* wurtzite AlN [P6$_{3}$mc], Mg$_{\mathrm{Al}}$–Mg$_{\mathrm{Al}}$ complex, charge 0, spin 1, about Cs symmetry, nucleus: Al with 4 N at 1.87 to 1.91 Å, 4.43 Å from the atom with the most spin, mean of 2 alike: PBEsol on HSE06 geometries (remark: the isotropic part lacks core polarization) a$_{iso}$(²⁷Al) -7.41 MHz, axial part b of the aluminum-27 hyperfine interaction (A∥ = A$_{iso}$ + 2b) 0.35 MHz
* theta-Al$_{2}$O$_{3}$, F$_{\mathrm{O}}$–F$_{\mathrm{O}}$ complex, charge -1, spin 1/2, on the O site with 3 Al at a mean 1.83 Å and the O site with 3 Al at a mean 1.79 Å, about C1 symmetry, nucleus: Al with 3 O at 1.79 to 1.85 Å and 1 Al at 2.46 Å, 2.46 Å from the atom with the most spin: r²SCAN on HSE06 geometries (remark: the isotropic part lacks core polarization) a$_{iso}$(²⁷Al) 249 MHz, axial part b of the aluminum-27 hyperfine interaction (A∥ = A$_{iso}$ + 2b) 20.9 MHz